Computed values

crystal, symmetry, case, theory, remark, result
MgS2Y4, No. 63, -, r²SCAN+rVV10, -, electric field gradient V_zz at Mg -0.82 ×10²¹ V/m²; asymmetry parameter η of the Mg EFG tensor 0.15; Mg quadrupolar coupling constant C_Q (absolute value) 3.95 MHz; maximum magnesium nuclear quadrupole resonance (NQR) frequency 1.18 MHz; electric field gradient V_zz at S -0.98 ×10²¹ V/m²; asymmetry parameter η of the S EFG tensor 0.69
CoO6Sr2Ta, No. 225, "Ta-on-Sr antisite defect, in the growth that favours it most", r²SCAN with HSE06 band edges, further charges may be stable, E_form at the VBM (q = +2) 0.77 eV
Bi2CaO5, No. 63, n-type carriers, HSE06 + SOC, -, Seebeck coefficient at 600 K and a carrier concentration of 1e+18 cm⁻³ -3 uV/K; Seebeck coefficient at 600 K and a carrier concentration of 1e+19 cm⁻³ -3 uV/K; Seebeck coefficient at 600 K and a carrier concentration of 1e+20 cm⁻³ -3 uV/K
MnMo5, No. 65, -, r²SCAN + SOC, -, magneto-crystalline anisotropy energy density K_MCA 0.31 MJ/m³; magnetocrystalline anisotropy energy 0.18 meV per magnetic atom; magnetocrystalline anisotropy field μ₀H_A 2.8 T; hardness parameter κ 2.25; theoretical maximum energy product 16 kJ/m³
NiCo4S8, F-43m, -, r²SCAN + SOC, -, orbital magnetic moment of nickel with spins along [1 −1 1] 0.049 μ_B; orbital magnetic moment of nickel with spins along [110] 0.049 μ_B
NbNiZn2, I4/mmm, -, r²SCAN + SOC, -, orbital moment μ_L of Nb for spins parallel to the c axis -0.001 μ_B; m_L(Nb) with spins along the a direction 0.002 μ_B
ScIr2Ga4, R-3m, 193Ir Mössbauer spectrum, r2SCAN meta-GGA, -, quadrupolar splitting for Ir 1.60 mm/s; electric field gradient V_zz at Ir 10.3 ×10²¹ V/m²; asymmetry parameter η of the Ir EFG tensor 0.00
CuNi14V, No. 123, -, r²SCAN + SOC, -, magneto-crystalline anisotropy energy density K_MCA -0.11 MJ/m³; magnetocrystalline anisotropy energy -0.0088 meV per magnetic atom
Cs3NaIrO4, C2/c, 193Ir Mössbauer spectrum, r2SCAN meta-GGA, -, quadrupolar splitting for Ir 8.28 mm/s; electric field gradient V_zz at Ir 53.7 ×10²¹ V/m²; asymmetry parameter η of the Ir EFG tensor 0.03
IrMnO6, No. 5, -, r²SCAN+rVV10, -, Ir quadrupolar coupling constant C_Q (absolute value) 326 MHz; maximum iridium nuclear quadrupole resonance (NQR) frequency 173 MHz
In2MnNi9, No. 123, -, r²SCAN + SOC, -, orbital moment μ_L of Mn for spins parallel to the c axis 0.015 μ_B; m_L(Mn) with spins along the a direction 0.014 μ_B
Ba2Mg6RhZn, No. 166, -, r2SCAN meta-GGA, -, electric field gradient V_zz at Ba -6.15 ×10²¹ V/m²; asymmetry parameter η of the Ba EFG tensor 0.00; Ba quadrupolar coupling constant C_Q (absolute value) 35.1 MHz; maximum barium nuclear quadrupole resonance (NQR) frequency 17.6 MHz; electric field gradient V_zz at Mg -2.45 ×10²¹ V/m²; asymmetry parameter η of the Mg EFG tensor 0.13
trigonal tellurium, No. 152, substitutional As, HSE06 hybrid DFT, -, (0/1−) charge transition level below the CBM 0.60 eV
Mo5O16Pa, No. 3, -, r²SCAN+U shifted to the HSE06 gap, -, optical absorption coefficient for vertical transitions at a wavelength of 589 nm 12 per μm
C10H8N4O2, P-1, -, r²SCAN+rVV10 shifted to the HSE06 gap, -, Abbe coefficient 5.9
C10H10AuN2O2S8, No. 14, -, r²SCAN+rVV10, -, Au quadrupolar coupling constant C_Q (absolute value) 194 MHz; maximum gold nuclear quadrupole resonance (NQR) frequency 103 MHz
AuS3Sb, No. 14, -, r²SCAN+rVV10, -, electric field gradient V_zz at Au 12.8 ×10²¹ V/m²; asymmetry parameter η of the Au EFG tensor 0.59; Au quadrupolar coupling constant C_Q (absolute value) 169 MHz; maximum gold nuclear quadrupole resonance (NQR) frequency 89.1 MHz
Fm-3m PbSe(100) on Pnma YCuS2(100), -, -, r²SCAN+rVV10 with HSE06 band edges, this method missed its lab check, conduction band discontinuity ΔE_c (positive if higher in PbSe) -1.37 eV
BFSe, No. 160, -, r²SCAN+rVV10 and r²SCAN, -, hole effective mass including the polaron correction 0.61 m_e
ordered Sn0.5Ge0.5O2, No. 65, "Sb dopant on a Sn site, in the growth that favours it most", r²SCAN with HSE06 band edges, further charges may be stable, E_form at the VBM (q = 0) 0.32 eV
Ba2IrN, No. 122, -, r²SCAN+rVV10, -, electric field gradient V_zz at Ir -56.7 ×10²¹ V/m²; asymmetry parameter η of the Ir EFG tensor 0.00
A-site-ordered perovskite Cu3DyFe4O12, -, at 600 K, r²SCAN+U, -, cutoff frequency for 50% of the phonon heat transport in 100 nm grains 131 1/cm; cutoff frequency for 90% of the phonon heat transport in 100 nm grains 528 1/cm
SnS0.25Te0.75, No. 62, random mixed crystal, HSE06 hybrid DFT, -, calculated band gap with SOC 0.69 eV; calculated min. direct gap 1.18 eV; calculated band-gap bowing -0.01 eV
NiPtRh2, No. 123, -, r²SCAN + SOC, -, orbital moment μ_L of Ni for spins parallel to the c axis 0.027 μ_B; orbital moment μ_L of Rh for spins parallel to the c axis 0.055 μ_B; m_L(Ni) with spins along the a direction 0.045 μ_B; m_L(Rh) with spins along the a direction 0.056 μ_B; m_L(Pt) with spins along the a direction 0.044 μ_B
Cl12CuSc7, No. 148, -, HSE06 hybrid DFT, -, maximum absolute site-projected moment within Sc spheres 0.63 μ_B
Co2Na3O6Pd, No. 5, -, r²SCAN+U, -, formation energy from the elements -1.39 eV/atom
Al2AuZr2, No. 12, -, r2SCAN meta-GGA, -, electric field gradient V_zz at Au 17.6 ×10²¹ V/m²; asymmetry parameter η of the Au EFG tensor 0.29; Au quadrupolar coupling constant C_Q (absolute value) 233 MHz; maximum gold nuclear quadrupole resonance (NQR) frequency 118 MHz
amorphous Al1O1.29N0.14 on 4H-SiC, -, -, r2SCAN meta-GGA, a learned potential made the glass, mass density of the insulator 3.122 g/cm³; ε_inf (insulator) 2.936
BiCrWO6, P42nm, -, r²SCAN + SOC, -, magneto-crystalline anisotropy energy density K_MCA 0.063 MJ/m³; magnetocrystalline anisotropy energy 0.044 meV per magnetic atom
GaNbV, No. 74, -, r²SCAN + SOC, -, m_L(V) with spins along the a direction -0.027 μ_B
S2SeSn3, No. 71, -, r²SCAN+rVV10, -, asymmetry parameter η of the Se EFG tensor 0.09; asymmetry parameter η of the S EFG tensor 0.14
AsTeY, No. 62, n-type carriers, HSE06 + SOC, -, maximum power factor divided by relaxation time at 300 K 7.5 ×10¹⁰ W/(m K² s); maximum power factor divided by relaxation time at 600 K 21 ×10¹⁰ W/(m K² s); maximum power factor divided by relaxation time at 900 K 38 ×10¹⁰ W/(m K² s)